- La₄Br₅Cl (0 1 0) surface (No. 12), thickness t = 4.0 Å: WC electron affinity (EA) 1.92 eV
- ZrSe₂Cl₂, freestanding sheet: TPSS electron affinity (EA) 4.44 eV
- BaInAlTe4 (P4/nbm), (101) surface, 8.1 Å film: HSE06 electron affinity (EA) 3.68 eV
- tin(IV) oxide (SnO₂) (No. 62), (0 0 1)-oriented surface, thickness t = 16.9 Å: PBEsol electron affinity (EA) 6.69 eV [measured: SnO2 (P42/mnm): electron affinity = 4.9 eV]